We ran rev-vdW-DF2 on c-[C(C(C)(CH₃))CHCHC(CO)CHCH] adsorbed on Ru(10-11) and found that its shortest C-Ru distance (adsorbate C, surface Ru) is 2.02 Å, its shortest O-Ru distance (adsorbate O, surface Ru) is 2.10 Å, its max. C-C bond length (adsorbate) is 1.51 Å and its r(C–O) within the adsorbate is 1.37 Å.